Calculated properties

ZnScAsO in No. 166 | r2SCAN | average volume per atom: 15.6 Å^3/atom
SnPbLa2O6 in No. 148 | TM | reciprocal of the direction-averaged inverse hole effective mass: 1.761 m₀